r2SCAN+rVV10 run on ruthenia in Pnma finished: bulk modulus = 111 GPa [experiment: RuO2 (phase not stated): bulk modulus 270 GPa (isothermal)]
r2SCAN+rVV10 run on ordered Bi2Te0.5Se2.5 in P2/m finished: bulk modulus = 33 GPa
r2SCAN+rVV10 run on SnPBr in I41/a finished: bulk modulus = 18 GPa
r2SCAN+rVV10 run on PaO(BO3) in P-1 finished: bulk modulus = 113 GPa